HSE06 hybrid DFT gives the (001) rubidium ozonide surface (space group P21/c) (slab thickness = 3.7 Å) (remark: doubtful: it includes the strain energy of another functional's geometry) a specific surface energy of 0.1 J m-2. MACE-MPA-0 (machine-learned potential) predicts that the (010) surface of Ba2CaAg2S4 (space group C2/m) (4.0 Å film) has a specific surface energy of 0.4 J m-2. DFT (PBEsol) gives the (100) La5Ga2 surface (space group C2/c) (slab thickness = 8.0 Å) a specific surface energy of 0.9 J m-2. r2SCAN+rVV10 predicts that the (110) surface of Fr2NiCl6 (space group Fm-3m) (3.6 Å film) has a specific surface energy of 0.2 J m-2. HSE06 hybrid DFT predicts that the (100) Pd3Sn surface (space group I4/mmm) (slab thickness = 6.1 Å) (remark: doubtful: it includes the strain energy of another functional's geometry) has a specific surface energy of 1.3 J m-2. r2SCAN meta-GGA predicts that the (101) La3V2N6 surface (space group I4/mmm) (slab thickness = 7.6 Å) has a specific surface energy of 1.3 J m-2. HSE06 hybrid DFT gives the (101) Sc3AuIn2 surface (space group P4/mmm) (slab thickness = 12.7 Å) (remark: doubtful: it includes the strain energy of another functional's geometry) a specific surface energy of 1.3 J m-2. DFT (PBEsol) predicts that the (010) Mg3Zn3S5Se surface (space group Cm) (slab thickness = 5.9 Å) has a specific surface energy of 0.6 J m-2.